optB86b-vdW predicts that the AbA/CaC/BcB/AbA/BaB stacking of 5-layer WS$_2$ (sites lettered from the bottom, anions in capitals) (remark: not checked against measurements; this method probably binds layers somewhat too strongly) has a per-interface interlayer cohesive energy of 25.18 meV/Å². optB86b-vdW gives a WSe$_2$ multilayer with 3 layers ordered AbA, BaB, AbA from bottom to top (sites lettered from the bottom, anions in capitals) (remark: not checked against measurements; sensitive to the choice of valence shells) a per-interface interlayer cohesive energy of 25.35 meV/Å². optB86b-vdW predicts that an AbA–CaC–BcB–CaC–AbA-stacked 5-layer MoS$_2$ (sites lettered from the bottom, anions in capitals) (remark: not checked against measurements; this method probably binds layers somewhat too strongly) has a per-interface interlayer cohesive energy of 25.23 meV/Å². LDA predicts that a 5-layer stack of H-MoTe2 in AbA BcB CaC BcB AbA stacking (sites lettered from the bottom, anions in capitals) (remark: not checked against measurements; the LDA lacks long-range dispersion) has a per-interface interlayer cohesive energy of 13.65 meV/Å². LDA predicts that a 4-layer stack of WSi2N4 in AbBcBbA CaAbAaC AbBcBbA BcCaCcB stacking (sites lettered from the bottom, anions in capitals) (remark: not checked against measurements; the LDA lacks long-range dispersion) has a per-interface interlayer cohesive energy of 9.83 meV/Å². rev-vdW-DF2 gives monolayer SnS$_2$ supported by a polar CuGaP$_2$Se$_6$ monolayer (√3×√3 on 1×1 cells, rotated by 30°, the polar layer strained to fit, the polar layer's dipole away from SnS2, which lies on its side without the Cu) (remark: not checked against measurements; sensitive to the choice of valence shells) an interlayer adhesion energy of 17.64 meV/Å² and an interlayer distance between facing atomic planes of 3.050 Å. LDA gives a 6-layer stack of BN in Ab Bc Ca Bc Ca Ab stacking (sites lettered from the bottom, anions in capitals) (remark: not checked against measurements; the LDA lacks long-range dispersion) a per-interface interlayer cohesive energy of 10.28 meV/Å². optB86b-vdW predicts that monolayer WS$_2$ supported by a polar CuGaP$_2$Se$_6$ monolayer (2×2 on 1×1 cells, the polar layer strained to fit, the polar layer's dipole towards WS2, which lies on its side with the Cu) (remark: not checked against measurements; sensitive to the choice of valence shells) has an interlayer adhesion energy of 21.63 meV/Å² and an interlayer distance between facing atomic planes of 3.320 Å.